Simulation summary

InGaSb2 (indium gallium antimonide) in Pmn21, orthorhombic, (100)-oriented surface, 6.6 Å film; MACE-MPA-0+D3(BJ) (machine-learned potential); surface energy γ 0.5 J m-2
HfSn intermetallic in R-3m, rhombohedral, (11-20)-oriented surface, 8.0 Å film; GGA-PBEsol; work function 3.7 eV